Simulation summary

| Crystal | Symmetry | Case | experiment | Functional | Remark | Result |
|---|---|---|---|---|---|---|
| CaCu2Ga | R-3m | in the unit cell of CaCu2Al | - | DFT-r2SCAN | - | K0 59 GPa |
| PtSi | Pmmn | - | PtSi (Pnma): density 12.4 g/cm³ (300 K) | DFT-PBEsol | - | density 12.75 g/cm3; mean nearest-neighbour (NN) spacing 2.421 Å; unit cell dimension a 3.179 Å; lattice constant b 4.441 Å; c-axis length 4.119 Å; mean bond length between the Pt site and its 7 nearest neighbours 2.612 Å |
| TiTaRuCo3 | R3m | - | - | DFT-PBEsol | - | electronic density of states near the Fermi level (within about 0.2 eV) 1.378 states/eV per atom |
| TiNbAl6 | C2/m | - | - | PET-OMat-S (machine-learned potential) | - | mean atomic volume 15.9 Å3/atom |
| PbFBr | C2/m | - | - | DD-PBE0 | - | computed smallest direct gap 4.887 eV |
| CuCPS | R3m | - | - | RPA@r2SCAN | - | ΔHf 0.46 eV atom⁻¹ |
| HfPtO4 | C2/m | - | - | MS-PBEl | doubtful: it includes the strain energy of another functional's geometry | ΔHf -1.75 eV atom⁻¹ |
| BaTl2Se2O8 | R-3m | - | - | DFT-r2SCAN | - | mean atomic volume 17.0 Å3/atom |
| hexagonal K3Bi | P63/mmc | at 1 GPa | - | HSE06@PBE | - | computed VBM–CBM gap 0.71 eV |
| UIrSi2 | Immm | - | - | DFT-r2SCAN | doubtful | mean atomic volume 17.9 Å3/atom |
| LiNi2 | Fd-3m | - | - | DFT-PBEsol | - | electronic density of states near the Fermi level (within about 0.2 eV) 0.807 states/eV per atom; Voigt–Reuss–Hill shear modulus 68.77 GPa; Young's modulus (Voigt–Reuss–Hill average) 172.9 GPa; stiffness matrix element C11 188.4 GPa; stiffness matrix element C12 83.99 GPa; stiffness matrix element C44 82.68 GPa |
| antifluorite K2ReCl6 | Fm-3m | - | - | HSE12 | not the ground state | net magnetization 0.33 μB per atom |